crystal  symmetry  theory  result
AsRb  P2_12_12_1  r2SCAN+rVV10  shortest As–As bond length 2.48 Å; distance between the nearest rubidium and arsenic atoms 3.40 Å
GaLi2Se4Tl  I-4  r2SCAN+rVV10  distance between the nearest gallium and selenium atoms 2.41 Å; distance between the nearest lithium and selenium atoms 2.51 Å; distance between the nearest thallium and selenium atoms 2.66 Å
IrK3Na2O6  C2/m  r2SCAN  distance between the nearest iridium and oxygen atoms 1.92 Å; distance between the nearest sodium and oxygen atoms 2.39 Å; distance between the nearest potassium and oxygen atoms 2.56 Å
Y2Sc3Ir2  C2/m  r2SCAN  distance between the nearest scandium and iridium atoms 2.70 Å; distance between the nearest yttrium and iridium atoms 2.89 Å
Y4As2PTe  P2/m  r2SCAN+rVV10  distance between the nearest yttrium and arsenic atoms 2.83 Å; distance between the nearest yttrium and phosphorus atoms 2.90 Å; distance between the nearest yttrium and tellurium atoms 3.02 Å
Fr2I6LiLu  Fm-3m  r2SCAN+rVV10  distance between the nearest lutetium and iodine atoms 2.95 Å; distance between the nearest lithium and iodine atoms 2.96 Å; distance between the nearest francium and iodine atoms 4.18 Å
ZrSi2  P6222  r2SCAN  shortest Si–Si bond length 2.67 Å; distance between the nearest zirconium and silicon atoms 2.74 Å
BiHoLi3Sb  P3m1  r2SCAN  distance between the nearest lithium and antimony atoms 2.73 Å; distance between the nearest lithium and bismuth atoms 2.76 Å; shortest Li–Li bond length 2.84 Å; distance between the nearest holmium and antimony atoms 3.17 Å